Simulation summary

| formula | space group | system | functional | remark | result |
|---|---|---|---|---|---|
| RuPt8 intermetallic | I4/mmm | - | vdW-DF2 | - | density of states within about 0.4 eV of the Fermi level 1.765 states/eV per atom |
| SnSi2Ge3 | P-4m2 | neutral silicon vacancy defect (VSi) (site 2 of 2), 24-site supercell, all Δμ = 0 relative to the elemental phases | r2SCAN+rVV10 | doubtful: it includes the strain energy of another functional's geometry | formation energy 1.85 eV |
| Sb6S2Se2Te5 | P-1 | neutral antimony on the selenium site (SbSe), 30-site supercell, all Δμ = 0 relative to the elemental phases | BEEF-vdW | doubtful: it includes the strain energy of another functional's geometry | formation energy 1.12 eV |
| Ba2AuInO4 | P4/mmm | Cd substituting for In, 1 in 4 | vdW-DF-C09 | doubtful: the moment doesn't fit the electron count, so bands are partly filled on this k-mesh | net spin moment of the cell 0.776 μB; largest spin moment on one atom 0.053 μB |
| Ti5Nb3C4 (titanium niobium carbide) | Cm | neutral carbon vacancy defect (VC) (site 1 of 3), 24-site supercell, all Δμ = 0 relative to the elemental phases | PET-OMAD-S (machine-learned potential) | - | formation energy 2.89 eV |
| 2H-aluminum nitride | - | chromium at the aluminum position (CrAl), 1 out of 36 | r2SCAN | - | lattice constant a 3.113 Å; lattice constant c 4.977 Å; mean distance from the doped site to its 4 nearest neighbours 1.963 Å; change in volume per atom 0.369 % |
| CaMg2PAs | P3m1 | - | HSE06 | - | calculated band gap 2.02 eV |
| Sc5CNCl7 | P-1 | two widely spaced dopants | r2SCAN | - | density of states within about 0.4 eV of the Fermi level 0.310 states/eV per atom; interaction energy of the pair (negative for attraction) -0.815 eV |